r2SCAN run on K₃Ca₂RuO₆ in C2/m finished: volumetric mass density = 3.74 g/cm³, energy relative to competing phases = -24 meV/atom, cohesive energy per atom = 4.59 eV per atom
RPBE run on Pd7Ge in Fm-3m, (331) surface finished: E_surf = 1.14 J/m^2
HSE06 run on Ba₂MgBr₆ in P2₁/c finished: theoretical band gap = 5.71 eV
the study of doping limits (r²SCAN+rVV10, against HSE06's band edges) run on Cu₄SnP₁₀ in R3m finished: E_CBM − E_pin for n-type doping = -0.71 eV